Calculated properties

crystal  system  method  remark  result
Ta((CH3)3CN) adsorbed on Si-terminated TaSi2(10-12)  -  rev-vdW-DF2  this method missed its lab check  formation energy ΔEf with respect to solid tantalum and gaseous CH₄, NH₃ and H₂ 1.77 eV
β-silicon nitride  magnesium–vacancy defect pair (MgSi–VN), charge 0, spin 1/2, on the N site with 3 Si at a mean 1.73 Å, about Cs symmetry, nucleus: N with 3 Si at 1.69 to 1.77 Å, 4.64 Å from the atom with the most spin  r2SCAN on HSE06 geometries  this charge is never the stable one  CQ(¹⁴N) -1.92 MHz; spin-up minus spin-down electron count in the atom's Voronoi cell 0.048 electrons